Q: What does HSE06 hybrid DFT give for GeSiC (P3m1) (at 1.5 GPa)?
A: The calculated band gap is 0.0 eV.

Q: What does DFT (PBEsol) give for TiCu2Pd (P4/mmm)?
A: The calculated band gap is 0.0 eV.

Q: What does r2SCANh give for CsZnBiF6 (P312)?
A: The calculated band gap is 5.8 eV.

Q: What does WC give for HfRhAs (F-43m) (on the lattice of TiRhAs)?
A: The calculated band gap is 1.0 eV.